HSE gives Bi12Ta3WO28 [P1] a calculated VBM–CBM gap of 1.50 eV.
DD-r2SCANH with spin-orbit coupling gives InAlN2 [Pmc21, orthorhombic] a calculated VBM–CBM gap of 2.99 eV. When Al0.5In0.5N (alloy, wurtzite, P63mc) is measured, the optical gap is 2.56 eV (film, sputtered on sapphire, degenerate n-type 10^20-10^21 cm-3, Burstein-Moss shifted).
r2SCAN+rVV10 gives RbCu2VS4 [Ama2, orthorhombic] a density of 3.67 g/cm3, a ΔE vs. competing phases of -20 meV per atom and an E_coh per atom of 4.26 eV per atom.
the study of a defect (r2SCAN+rVV10, against HSE06's band edges) predicts that Si on Se's site in Mg2TeSe [R3m] has an energy of formation of the defect with the Fermi energy at the gap centre, in the growth limit that favours it of 2.68 eV.
r2SCAN+rVV10 predicts that Sr3Zn4Ge4 (011) [Immm, orthorhombic] has a vacuum work function of 2.51 eV.
RPBE gives ε-titanium monoxide (10-11) a RPBE-calculated hydrogen adsorption energy ΔE_H* of -0.755 eV.
HSE gives a neutral missing oxygen atom (v_O) in lanthanum yttrium oxide [Ibca, orthorhombic] a change in total supercell magnetisation on introducing a vacancy of 0.00 μ_B.
GGA-PBEsol predicts that NbMo2O6 [P42/mnm, tetragonal] has a shear elastic modulus of 107 GPa and a Young's modulus (Y) of 279 GPa.